Simulation summary

Al3YC3(10-10) slab in P6_3/mmc, no. 194, Al2C (out of Al3C3) termination above AlC2 (out of Al3C3) and 2 Y by r2SCAN -> computed gap at face 0.22 eV
La2Sb(101) slab in I4/mmm, no. 139, a half layer of La termination above La and Sb by r2SCAN+rVV10 -> tensile surface stress averaged over directions 1.3 N/m
Pt2Pd3Mn(010) slab in Cmmm, no. 65, PdPt termination above MnPd by r2SCAN -> surface energy 1.8 J/m2
Mg2Si2As3P in C2, As vacancy, site 2a at 0 0.7 0, in the growth that favours it most by r2SCAN with HSE06 band edges -> formation energy with Fermi level at valence band top (charge +3) 1.76 eV, formation energy with Fermi level at valence band top (charge +2) 1.93 eV, formation energy with Fermi level at valence band top (charge +1) 2.14 eV, formation energy with Fermi level at valence band top (charge 0) 2.85 eV, formation energy with Fermi level at valence band top (charge -1) 3.84 eV
wurtzite zinc oxide, substitutional As impurity at the O site (As(O)) by HSE06 (remark: further charges may be stable) -> transition level above valence band (+3/+1) 1.11 eV, transition level below conduction band (+3/+1) 1.42 eV, transition level above valence band (+1/0) 1.30 eV, transition level below conduction band (+1/0) 1.22 eV, transition level above valence band (0/-1) 1.91 eV, transition level below conduction band (0/-1) 0.61 eV; vs experiment: ZnO (P63mc): defect level above the valence band = 180 meV (for As, acceptor, from temperature dependence of photoluminescence), defect level above the valence band = 0.12 eV (for As, acceptor, activation energy)
thorium heptaphosphide(001) slab in P2_12_12_1, no. 19, P termination above P and P by r2SCAN -> tensile surface stress averaged over directions 1.4 N/m
anatase (titanium dioxide), defect pair of a substitutional Mg impurity at the Ti site and a substitutional N impurity at the O site (Mg(Ti)–N(O)) by HSE06 (remark: Mg_Ti–N_O(+5) has rearranged away from the named sites; Mg_Ti–N_O(+5) may not be converged) -> metastable transition level above valence band (+5/+4) 2.92 eV, metastable transition level below conduction band (+5/+4) 0.73 eV
Zn2CaSb2 in P-3m1, no. 164, substitutional Al impurity at the Zn site (Al(Zn)) by HSE06 (remark: further charges may be stable) -> transition level above valence band (+1/0) 0.50 eV, transition level below conduction band (+1/0) 0.00 eV
cubic calcium fluoride, defect pair of a substitutional La impurity at the Ca site and a substitutional Na impurity at the Ca site (La(Ca)–Na(Ca)) by PBE0 (remark: the host may rearrange around La_Ca–Na_Ca(-2)) -> transition level above valence band (-1/-2) 9.53 eV
bismuth pyrotitanate in C2/m, no. 12, substitutional N impurity at the O site (N(O)), Wyckoff position 4i (0.39, 0, 0.77) by r2SCAN with HSE06 band edges (remark: further charges may be stable) -> unpaired electrons (charge +3) 0.00, unpaired electrons (charge 0) 1, unpaired electrons (charge -1) 0.00
Cu2AgPS4 in I-42m, no. 121, substitutional As impurity at the S site (As(S)) by r2SCAN with HSE06 band edges -> unpaired electrons (charge 0) 1, unpaired electrons (charge -1) 0.00
C in Fd-3m, P on C's site next to S on C's site by HSE06 (remark: P_C–S_C(+3) may not be converged) -> binding energy (positive if they attract) (P_C(+1) + S_C(+2) → P_C–S_C(+3)) -3.30 eV